Compound & Space group & Case & Functional & Remark & Electron effective mass m* [m_0] & lab value \\
\hline
W2MoS5Se & Cm & - & MS2 & doubtful & 0.56 & - \\
lutetium(III) selenide & R$\bar{3}$c & - & TPSS & doubtful: the result may have an error that comes from the set-up or the analysis & 0.59 & - \\
cadmium fluoride & P4$_{2}$/mnm & (001) plane strained biaxially by +2.4% & DFT (PBE) & - & 0.43 & unstrained CdF2 (Fm-3m): electron mass 0.4 m_e \\
Mg2 S1 Se1 & P4/mmm & uniaxial strain ε = -1.5% along [110] & WC & - & 0.32 & - \\
Ge3 Si7 & R3m & - & GFN1-xTB (tight binding) & - & 0.37 & - \\
Al2GeSiO7 & Cm & - & DFT (PBE) & - & 0.45 & - \\
Al2 C1 S1 & R3m & (0001) plane strained biaxially by -1.2% & DFT (PBEsol) & - & 0.31 & - \\
Ge1 Hf1 O8 Ti1 Zr1 & I$\bar{4}$ & - & r2SCAN meta-GGA & - & 2.53 & - \\
W2MoO9 & Cmmm & +0.8% biaxial strain in the (001) plane & DFT (PBEsol) & doubtful: the gap is so narrow that the bands may be inverted & 0.23 & - \\
Ca2 F6 Mg2 O1 & Pmmn & (001) plane strained biaxially by +2% & DFT (PBEsol) & - & 0.50 & - \\
cadmium sulfide & P6$_{3}$mc & - & DFT-LDA & - & 0.10 & CdS (phase not stated): electron mass 0.2 m_e (isotropic) \\
Ge3 Hf3 N8 & Pm & - & DFT (PBE) & - & 0.44 & - \\
Ba3 O9 Ti2 Zr1 & Amm2 & (100) biaxial strain, ε$_{∥}$ = +3%, ε$_{⊥}$ = 0 & DFT (PBE) & - & 0.98 & - \\
HZO & Pmma & - & DFT (PBEsol) & - & 0.84 & - \\
InGaZnO4 & R3m & -3% uniaxial strain along [0001] & DFT (PBEsol) & - & 0.19 & unstrained InGaZnO4 (amorphous): electron mass 0.34 m_e \\
Ge1 O8 Si2 Zr1 & I$\bar{4}$ & (001) plane strained biaxially by -0.75% & DFT (PBEsol) & - & 0.43 & - \\
Cl3 Cs2 I3 Te1 & R3m & - & revPBE & - & 0.50 & - \\
CdZnO2 & R3m & - & vdW-DF-cx+U & doubtful: the gap is so narrow that the bands may be inverted & 0.07 & - \\
Ge1 O6 Sr2 Ti1 & P$\bar{3}$m1 & - & r2SCAN+rVV10 & doubtful & 1.96 & - \\
La2YAl3O9 & P4/mmm & +1.5% biaxial strain in the (001) plane & DFT (PBE) & - & 0.56 & - \\
Cd6Se5Te & Cm & - & DFT (PBEsol) & - & 0.07 & - \\
bismuth sulfide & - & free-standing 2D crystal, uniaxial Δa/a$_{0}$ = +6%, with a the shortest lattice vector & DFT-LDA & - & 0.13 & - \\
Ge8 S1 Se7 & Cm & (001) biaxial strain, ε$_{∥}$ = +2.4%, ε$_{⊥}$ = 0 & DFT-LDA & - & 0.26 & - \\
rhombohedral potassium niobate & R3m & uniaxial strain ε = +1% along [11$\bar{2}$0] & DFT (PBE) & - & 0.62 & - \\